DFT results

1. clean m-ZrO₂(1̄11), C atom (in C2F3O2; bonded to 3 F and C) of reacted CF3COOH (split into C2F3O2 (on Zr) and H (on O)), coverage 0.75 × 10¹⁴ cm⁻²: r2SCAN+rVV10 (remark: other products may be lower) length of the shortest carbon–fluorine bond 1.33 Å, longest C-F bond distance 1.35 Å, bond length d(C-C) 1.55 Å, height z (z = 0 at the top heavy atom of the adsorbate-free surface) 2.6 Å